{"compound": "bilayer of WSSe (Se-W-S from the bottom) on WSe2 in AbA AcA stacking", "system": "sites lettered from the bottom, anions in capitals, strained to a common lattice", "method": "HSE06-D3(BJ) on r2SCAN+rVV10 geometries", "remark": "not checked against measurements", "dipole potential step (upper vacuum relative to lower vacuum) [mV]": -731.2}
{"compound": "a parallel bilayer of SnSe2 on HfSe2 in AbC AbC stacking", "system": "sites lettered from the bottom, anions in capitals, strained to a common lattice", "method": "optB86b-vdW", "remark": "not checked against measurements", "dipole potential step (upper vacuum relative to lower vacuum) [mV]": -61.5, "rigid-layer shear (C) mode frequency [1/cm]": 14.9, "rigid-layer breathing mode frequency [1/cm]": 27.7}